DFT results

We ran DFT-r2SCAN on interstitial carbon in Hg2SnSiP4 (I-4, No. 82) and found that its relaxation volume of one C interstitial is 25.6 Å^3 and its M_tot(host cell + one C atom) − M_tot(host cell) is 0.00 μB.

We ran DFT-r2SCAN on interstitial carbon in CaCu6O8 (Fm-3m, No. 225) and found that its relaxation volume of one C interstitial is 45.7 Å^3 and its M_tot(host cell + one C atom) − M_tot(host cell) is 0.23 μB.

We ran DFT-r2SCAN on interstitial carbon in Ti4N3 (R-3m, No. 166) (remark: with one N atom pushed out of its site) and found that its relaxation volume of one C interstitial is 2.5 Å^3.

We ran DFT-r2SCAN on interstitial C in NbW5 (Cmmm) and found that its relaxation volume of one C interstitial is 9.4 Å^3 and its M_tot(host cell + one C atom) − M_tot(host cell) is 0.00 μB.

We ran DFT-r2SCAN on interstitial carbon in Sr6Cu3N5 (P42mc, No. 105) and found that its relaxation volume of one C interstitial is 18.7 Å^3 and its M_tot(host cell + one C atom) − M_tot(host cell) is 1.54 μB.

When interstitial C in Pd6Al5 (Immm) is calculated with DFT-r2SCAN, the relaxation volume of one C interstitial is 4.1 Å^3 and the M_tot(host cell + one C atom) − M_tot(host cell) is 0.00 μB.

When interstitial carbon in wadsleyite (magnesium orthosilicate) is calculated with DFT-r2SCAN, the relaxation volume of one C interstitial is 18.1 Å^3 and the M_tot(host cell + one C atom) − M_tot(host cell) is 2 μB.

When interstitial C in Zr2Al4C5 (R-3m) is calculated with DFT-r2SCAN, the relaxation volume of one C interstitial is 4.2 Å^3 and the M_tot(host cell + one C atom) − M_tot(host cell) is 0.00 μB.